DFT results

rev-vdW-DF2 predicts that Ge₆SnTe₈ (R3̄, no. 148) (+0.75% [112̄0]/[0001] shear strain) has a ΔE vs. the undeformed cell of 0.030 meV/atom and a shear stress component of 0.042 GPa.
PET-OMAD-S (machine-learned potential) predicts that Hf3ZrO8 (I-42m) (+1% biaxial strain in the (001) plane) has a ΔE vs. the undeformed cell of 3.749 meV/atom and a mean in-plane stress σ_∥ (positive = tensile) of 5.441 GPa.
r²SCAN+D3(BJ) gives C5H13N3O3 (P-1) (+2% biaxial strain in the (001) plane) a ΔE vs. the undeformed cell of 0.852 meV/atom and a mean in-plane stress σ_∥ (positive = tensile) of 0.807 GPa.
rigid-ion Morse (force field) gives ordered Ba₀.₅Sr₀.₅O (P6̄m2, no. 187) (uniaxial strain ∥ [112̄0]: +1%) a ΔE vs. the undeformed cell of 0.379 meV/atom and an axial stress under uniaxial loading (tensile positive) of 0.643 GPa.
PBEsol predicts that Co₄MnTi (F4̄3m, no. 216) (under biaxial strain of +3% in the (001) plane, other dimensions fixed) has a ΔE vs. the undeformed cell of 24.37 meV/atom and a mean in-plane stress σ_∥ (positive = tensile) of 10.74 GPa.
r2SCAN gives BaHfSb2O8 (C2/m) (+1.5% biaxial strain in the (001) plane) a ΔE vs. the undeformed cell of 2.051 meV/atom and a mean in-plane stress σ_∥ (positive = tensile) of 1.512 GPa.
r2SCAN gives Ga₂In (I4/mmm, no. 139) (+2% isotropic strain within the (001) plane) (remark: doubtful: the k-mesh, or the interpolation on it, may be too coarse) a ΔE vs. the undeformed cell of 5.137 meV/atom and a mean in-plane stress σ_∥ (positive = tensile) of 1.367 GPa.
r2SCAN predicts that stannite-type HgCu₂GeS₄ (uniaxial strain ∥ [100]: +1%) has a ΔE vs. the undeformed cell of 0.313 meV/atom and an axial stress under uniaxial loading (tensile positive) of 0.510 GPa.
SevenNet-l3i5 (machine-learned potential) gives gamma′-Co₄N (uniaxial strain ∥ [001]: -2%) a ΔE vs. the undeformed cell of 1.758 meV/atom and an axial stress under uniaxial loading (tensile positive) of -2.768 GPa.
SevenNet-0 (machine-learned potential) predicts that Fe₆MoTi₅ (Immm, no. 71) (+3.6% strain along the [100] axis, no transverse cell relaxation) (remark: doubtful: it relaxed to a cell whose proportions differ from the given one's by over 8%) has a ΔE vs. the undeformed cell of 10.87 meV/atom and an axial stress under uniaxial loading (tensile positive) of 7.957 GPa.
rigid-ion Morse (force field) predicts that post-perovskite MgGeO₃ (Cmcm, no. 63) (under biaxial strain of +1% in the (001) plane, other dimensions fixed) has a ΔE vs. the undeformed cell of 2.713 meV/atom and a mean in-plane stress σ_∥ (positive = tensile) of 4.461 GPa.
r2SCAN predicts that Sc₄ZnMgSe₈ (F4̄3m, no. 216) (-0.5% isotropic strain within the (001) plane) has a ΔE vs. the undeformed cell of 0.326 meV/atom and a mean in-plane stress σ_∥ (positive = tensile) of -0.397 GPa.
LDA predicts that alpha-AgGaO2 (R-3m) (+1.6% uniaxial strain along [0001], other dimensions held) has a ΔE vs. the undeformed cell of 4.075 meV/atom and an axial stress under uniaxial loading (tensile positive) of 7.349 GPa.
PBEsol predicts that Co₂LiIO₆ (R3, no. 146) (under biaxial strain of +1.5% in the (101̄0) plane, other dimensions fixed) (remark: doubtful: two programs disagree under PBEsol) has a ΔE vs. the undeformed cell of 3.762 meV/atom.
EAM (force field) predicts that η2-CuAl (C2/m, no. 12) (+2.25% isotropic strain within the (001) plane) has a ΔE vs. the undeformed cell of 10.34 meV/atom and a mean in-plane stress σ_∥ (positive = tensile) of 5.158 GPa.
MACE-MPA-0+D3(BJ) (machine-learned potential) predicts that AlIn₆P₅Sb₂ (R3m, no. 160) (+2.4% isotropic strain within the (0001) plane) has a ΔE vs. the undeformed cell of 10.57 meV/atom and a mean in-plane stress σ_∥ (positive = tensile) of 2.544 GPa.
PET-MAD-S 1.6 (machine-learned potential) predicts that In2Bi3Sb (P-6m2) (-4.5% uniaxial strain along [0001]) has a ΔE vs. the undeformed cell of 10.97 meV/atom and an axial stress under uniaxial loading (tensile positive) of -3.432 GPa.
MACE-MPA-0 (machine-learned potential) predicts that InFe₆Ge (P4/mmm, no. 123) (+3% [110]/[001] shear strain) has a ΔE vs. the undeformed cell of 3.856 meV/atom and a shear stress component of 3.148 GPa.
MACE-MPA-0 (machine-learned potential) predicts that CoNi₄La₂Si₃ (P4̄m2, no. 115) (+5.4% [100]/[001] shear strain) has a ΔE vs. the undeformed cell of 6.124 meV/atom and a shear stress component of 2.278 GPa.
PET-OMat-S+D3(BJ) (machine-learned potential) predicts that ordered Hf₀.₂₅Ti₀.₇₅O₂ (Cm, no. 8) (under biaxial strain of +2% in the (100) plane, other dimensions fixed) has a ΔE vs. the undeformed cell of 12.65 meV/atom and a mean in-plane stress σ_∥ (positive = tensile) of 7.705 GPa.
rVV10 gives 1T-PtS₂ (+1% isotropic strain within the (101̄0) plane) a ΔE vs. the undeformed cell of 1.081 meV/atom and a mean in-plane stress σ_∥ (positive = tensile) of 1.130 GPa.
PBEsol gives Pb5S2SeTe2 (I4mm) (+2% biaxial strain in the (110) plane) a ΔE vs. the undeformed cell of 6.616 meV/atom and a mean in-plane stress σ_∥ (positive = tensile) of 1.721 GPa.
PBEsol gives scheelite-type LuVO4 (I41/a) (-1.2% biaxial strain in the (110) plane) a ΔE vs. the undeformed cell of 2.355 meV/atom and a mean in-plane stress σ_∥ (positive = tensile) of -2.574 GPa.
PET-OMat-S (machine-learned potential) predicts that V₂AgScO₇ (C2, no. 5) (-2.4% strain along the [100] axis, no transverse cell relaxation) has a ΔE vs. the undeformed cell of 3.598 meV/atom and an axial stress under uniaxial loading (tensile positive) of -3.375 GPa.